With PBE, we obtain for the (110) surface of fluorite-type LuH2 [Fm-3m] (7.0 Å film) an electronic density of states near the Fermi level (within about 0.2 eV) of 0.252 states/eV per atom.
Calculations on a (111)-oriented surface of RhAl3 intermetallic [Pm-3m] (slab thickness = 8.9 Å) with WC yield an electronic density of states near the Fermi level (within about 0.2 eV) of 0.397 states/eV per atom.
Calculations on the (11-20) As1 Be1 Ge1 P1 surface [R3m] (slab thickness = 9.4 Å) with PBEsol (remark: doubtful) yield an electronic density of states near the Fermi level (within about 0.2 eV) of 0.055 states/eV per atom.
Calculations on a (11-20)-oriented surface of BiPd intermetallic [P63/mmc] (slab thickness = 4.3 Å) with PBEsol yield an electronic density of states near the Fermi level (within about 0.2 eV) of 0.562 states/eV per atom.